compound  case  method  remark  ΔE_seg for the lowest-energy segregation site, bulk Ru interstitial reference (negative = attractive) [eV]
nitrogen at the Σ7 (213̄0)[0001] symmetric tilt grain boundary in hcp ruthenium  one solute atom per 0.61 nm²  GGA-PBEsol  the same calculation in r2SCAN missed its lab check  -1.74